ThPt [Cmcm], (010) surface by r2SCAN+rVV10 => surface formation energy 1.42 J/m2
K2ThH6 [#189] by DFT (r2SCAN) => calculated density 3.71 g/cm3, energy relative to competing phases -6 meV per atom, E_coh 2.84 eV atom⁻¹